Simulation summary

With DFT (r2SCAN), we obtain for a Ga atom (bonded to 4 O; to 5 O without the defect; 3.11 Å from the defect) at an O vacancy holding two H (charge +2; as one H on metal and a hydroxyl; the missing O was bonded to 3 In and 1 Zn; nearest metals In at 2.2 Å, In at 2.4 Å, Zn at 2.5 Å, In at 3.1 Å and In at 3.2 Å) in a-InGaZnO (In:Ga:Zn = 1:3:6) (remark: such values missed their lab check; a learned potential made the glass) a quadrupole coupling C_Q of ⁷¹Ga of -19.4 MHz and a field-gradient asymmetry η of 0.73.

With hybrid DFT (HSE06), we obtain for the Si–O complex (Si_{B}–O_{N}) in c-boron nitride (charge +1, spin 1/2, about Cs symmetry, nucleus: B with 3 N at 1.51 to 1.56 Å, with the most spin) (remark: this charge is never the stable one; in a test radical the isotropic part was over 25% off the all-electron value) an isotropic ¹¹B hyperfine coupling a of 90.8 MHz and an axial ¹¹B hyperfine coupling b (A∥ = a + 2b) of 28.2 MHz.

With r²SCAN+rVV10 on rescaled rev-vdW-DF2 geometries, we obtain for substitutional Zr at a site 2.2 Å below the W(110) surface (remark: the same calculation in rev-vdW-DF2 missed its lab check on pure metals) a substitution energy (Zr taken from solid Zr, W returned to solid W) of 0.10 eV and a segregation energy (from the like site 4.4 Å deep, negative if this site is favored) of 0.07 eV.

Calculations on Os replacing Zr (Os_{Zr}) in baddeleyite (zirconium oxide) (charge +3, spin 1/2, about C1 symmetry, nucleus: Zr with 7 O at 2.04 to 2.30 Å, 3.48 Å from the atom with the most spin) with DD-PBE0 on HSE06 geometries yield a net spin on the atom (in its Voronoi cell) of 0.005 electrons.